## VHf<sub>2</sub>NbC<sub>4</sub> (C2/m), (010) surface, t<sub>film</sub> = 6.3 Å
GAM results
vacuum work function: 3.57 eV

## ScHf2NiCu2Al3 (Amm2), (010) surface, 5.6 Å film
r2SCAN+rVV10 results
vacuum work function: 3.54 eV

## Cu<sub>2</sub>BSe<sub>3</sub> (Cmc2<sub>1</sub>), (100) surface, t<sub>film</sub> = 16.4 Å
PBEsol results
vacuum work function: 5.33 eV

## Ca<sub>4</sub>Au<sub>2</sub>Ge (R-3m), (10-11) surface, t<sub>film</sub> = 12.9 Å
r2SCAN results
vacuum work function: 2.72 eV

## MgZr<sub>2</sub>Mo (P4/mmm), (110) surface, t<sub>film</sub> = 9.6 Å
r2SCAN+SOC results
vacuum work function: 4.18 eV

## Mg<sub>2</sub>Ga<sub>2</sub>Al<sub>3</sub> (C2/m), (110) surface, t<sub>film</sub> = 11.2 Å
r2SCAN+D4 results
vacuum work function: 3.68 eV

## Ti<sub>5</sub>MoC<sub>6</sub> (C2/m), (010) surface, t<sub>film</sub> = 4.6 Å
PBEsol results
vacuum work function: 3.92 eV

## MnTa<sub>2</sub>S<sub>6</sub> (C2/m), 2D sheet, number of layers: 2
SOGGA results
vacuum work function: 5.39 eV

## Sr<sub>5</sub>Ca<sub>2</sub> (C2/m), (010) surface, t<sub>film</sub> = 8.7 Å
r2SCAN+D4 results
vacuum work function: 2.58 eV

## Ti<sub>3</sub>CoZn<sub>2</sub> (P4/mmm), (101) surface, t<sub>film</sub> = 11.5 Å
PBEsol results
vacuum work function: 3.76 eV

## Sr<sub>4</sub>SnP (P4/mmm), (101) surface, t<sub>film</sub> = 17.4 Å
MS-B86bl results
vacuum work function: 1.82 eV

## PtAu (P4/nmm), (110) surface, t<sub>film</sub> = 7.9 Å
HSE06 results
vacuum work function: 5.37 eV

## WRh<sub>2</sub> (I4<sub>1</sub>/amd), (001) surface, t<sub>film</sub> = 11.5 Å
BEEF-vdW results
vacuum work function: 5.13 eV

## TaRhCoZn (I-4m2), (100) surface, t<sub>film</sub> = 6.0 Å
HSE06 results
vacuum work function: 4.57 eV

## Ba2CuZn (R3m), (11-20) surface, 6.7 Å film
r2SCAN results
vacuum work function: 2.43 eV

## GaSF, I substitutional on S in a sheet, 1 in every 12 substituted
r2SCAN+D4 results
remark: doubtful
vacuum work function: 3.01 eV

## Fe<sub>2</sub>Co<sub>2</sub>Al<sub>7</sub> (C2/m), (010) surface, t<sub>film</sub> = 7.4 Å
PBEsol results
vacuum work function: 4.10 eV

## Ca5PdAg4 (P4/mmm), (101) surface, 7.1 Å film
r2SCAN+D3(BJ) results
vacuum work function: 3.24 eV

## Hf<sub>2</sub>ZrNbN<sub>3</sub> (R3m), (11-20) surface, t<sub>film</sub> = 4.8 Å
r2SCAN results
vacuum work function: 3.35 eV

## YHfNi<sub>2</sub>Al<sub>4</sub> (Amm2), (010) surface, t<sub>film</sub> = 10.1 Å
AM05 results
vacuum work function: 3.79 eV

## Ti5Mn4Co (P4/mmm), (110) surface, 8.3 Å film
PBEsol results
vacuum work function: 4.59 eV

## SrLaAgIn (F-43m), (110) surface, 5.5 Å film
r2SCAN+SOC results
vacuum work function: 2.91 eV

## La<sub>2</sub>AuGe (Fm-3m), (110) surface, t<sub>film</sub> = 5.3 Å
optPBE-vdW results
vacuum work function: 3.12 eV

## TaNbN<sub>2</sub> (P-6m2), (11-20) surface, t<sub>film</sub> = 5.9 Å
PBEsol results
vacuum work function: 4.25 eV

## La2Sb (P4/nmm), (101) surface, 16.4 Å film
mBEEF results
vacuum work function: 2.47 eV

## RuB (Immm), (100) surface, 5.8 Å film
PBEsol results
vacuum work function: 4.75 eV

## Ru<sub>2</sub>CoNi<sub>2</sub>Al<sub>5</sub> (P4mm), (110) surface, t<sub>film</sub> = 6.2 Å
LDA results
vacuum work function: 4.94 eV

## NbNi<sub>2</sub>Zn<sub>3</sub> (P4/mmm), (101) surface, t<sub>film</sub> = 10.9 Å
PBEsol results
vacuum work function: 4.57 eV

## CaYZn4 (Immm), (100) surface, 8.8 Å film
r2SCAN+SOC results
vacuum work function: 3.70 eV

## TaWN<sub>2</sub> (Cmc2<sub>1</sub>), (110) surface, t<sub>film</sub> = 8.1 Å
r2SCAN+SOC results
vacuum work function: 3.84 eV

## HfZrMo (I4mm), (100) surface, t<sub>film</sub> = 8.4 Å
r2SCAN results
vacuum work function: 3.29 eV

## NiAg2Cu4 (R3m), (11-20) surface, 4.0 Å film
r2SCAN+rVV10 results
vacuum work function: 4.40 eV